Calculated properties

Ag2AuIn (P4/mmm)
functional: SCAN+rVV10
electronic density of states near the Fermi level (within about 0.2 eV): 0.267 states/eV per atom
average Fermi velocity: 13.10 10⁵ m/s

UCdO4 (Cmmm)
functional: r²SCAN
lowest Γ-point phonon frequency excluding acoustic modes (imaginary reported as negative): 84.53 cm^-1
⟨ε_∞⟩: 4.862
long-wavelength index of refraction (isotropic average): 2.205

MgInGaSiO6 (R3)
functional: HSE12s
calculated minimum direct energy gap: 5.251 eV
hole eff. mass (directional harmonic avg.): 1.666 mₑ

Ti3Sn (Pm-3m), +2.4% equibiaxial strain in (110)
functional: r²SCAN
electronic density of states near the Fermi level (within about 0.2 eV): 1.277 states/eV per atom
average Fermi velocity: 1.816 10⁵ m/s
strain energy: 15.73 meV atom⁻¹
half-trace of the in-plane stress tensor (compression negative): 5.586 GPa

LuIrAl (P-62m), -1.2% equibiaxial strain in (0001)
functional: r²SCAN
electronic density of states near the Fermi level (within about 0.2 eV): 0.625 states/eV per atom
strain energy: 0.720 meV atom⁻¹
half-trace of the in-plane stress tensor (compression negative): -0.484 GPa

Ba2SrRuO6 (Fm-3m)
functional: r²SCAN
mean atomic volume: 15.7 Å³/atom

Rb4Al5In (Imm2), +1% equibiaxial strain in (001)
functional: r²SCAN
remark: doubtful: the gap is so narrow that the bands may be crossed or inverted
calculated minimum direct energy gap: 0.470 eV

HfPd2Cu (I4/mmm)
functional: BEEF-vdW
mean atomic volume: 15.9 Å³/atom

ScSH (P-6m2)
functional: PET-OMAD-S (machine-learned potential)
arithmetic mean of the Voigt and Reuss shear moduli: 87.64 GPa
polycrystalline Young's modulus (Hill): 201.6 GPa
C11: 213.6 GPa
C12: 45.56 GPa
C13: 31.73 GPa
C33: 218.9 GPa

CaInF6 (Fm-3m)
functional: r²SCAN
remark: doubtful: the average over energy may be far from the value at the Fermi level itself, and can even change the other way
electronic density of states near the Fermi level (within about 0.2 eV): 1.744 states/eV per atom

BaNiGe3 (I4mm)
functional: GGA-PBEsol
mean atomic volume: 19.6 Å³/atom

RuAg7 (I4/mmm)
functional: r²SCAN
magnetic moment per atom: 0.00 μB/atom

Rb3SbF6 (R3), +2% equibiaxial strain in (0001)
functional: HSE06+BSE
binding energy E_bind of the lowest momentum-direct exciton: 1.935 eV
energy of the first bright exciton: 3.850 eV
589 nm refractive index with excitonic contributions included: 1.639

Y5Ti3N8 (R-3m), -1.6% uniaxial strain along [1-100]
functional: HISS
calculated E_g: 0.00 eV

Pt2In (P6_3/mmc), under 5 GPa pressure
functional: GGA-PBEsol
electronic density of states near the Fermi level (within about 0.2 eV): 0.294 states/eV per atom

Ca3In2As4 (C2/m)
functional: DFT-LDA
mean atomic volume: 24.0 Å³/atom